Computed values

Compound & System & Functional & Remark & Result \\
\hline
amorphous In-Ga oxide (In:Ga = 1:2) & O atom (bonded to 2 In and 2 Ga; 3.15 Å from the defect) at interstitial H (charge +1; as a hydroxyl; nearest metals Ga at 2.4 Å, Ga at 2.5 Å, In at 2.6 Å, In at 2.9 Å and In at 3.1 Å) & DFT-r2SCAN & such values missed their lab check; a learned potential made the glass & ¹⁷O quadrupolar coupling constant C_Q -2.98 MHz; electric field gradient asymmetry parameter 0.83 \\
amorphous In-Ga-Zn oxide (In:Ga:Zn = 4:2:3) & O atom (bonded to 1 Ga and 3 Zn; 3.77 Å from the defect) at interstitial H (charge -1; as a hydroxyl; nearest metals In at 2.6 Å, In at 2.7 Å, In at 2.8 Å, In at 2.8 Å and Zn at 3.1 Å) & DFT-r2SCAN & such values missed their lab check; a learned potential made the glass; it may ionize in a larger cell; metals trap two of the electrons, and in HSE06 such forms are almost never as stable as charge +1; includes a lasting rearrangement of the glass & ¹⁷O quadrupolar coupling constant C_Q 2.90 MHz; electric field gradient asymmetry parameter 0.05 \\
amorphous InGaZnO$_{4}$ cooled from the melt at 270 K/ps & O atom (bonded to 3 In; 2.75 Å from the defect) at an O vacancy holding two H (charge 0; as two H on metals; the missing O was bonded to 2 In and 2 Zn; nearest metals Zn at 1.8 Å, Zn at 2.0 Å, In at 2.2 Å, Ga at 3.4 Å and Ga at 3.5 Å) & LAK on r²SCAN geometries & such values missed their lab check; a learned potential made the glass; includes a lasting rearrangement of the glass & ¹⁷O quadrupolar coupling constant C_Q 5.28 MHz \\
a-In–Ga–Zn–O with cation ratio In:Ga:Zn = 4:1:1 & O atom (bonded to 3 In and 1 Ga; 3.88 Å from the defect) at an O vacancy holding one H (charge -1; as H on metal; the missing O was bonded to 3 In and 1 Ga; nearest metals In at 1.6 Å, In at 1.7 Å, In at 2.5 Å, In at 3.3 Å and In at 3.4 Å) & LAK on r²SCAN geometries & such values missed their lab check; a learned potential made the glass; it may ionize in a larger cell; metals trap two of the electrons, and in HSE06 such forms are almost never as stable as charge +1 & ¹⁷O quadrupolar coupling constant C_Q 3.93 MHz \\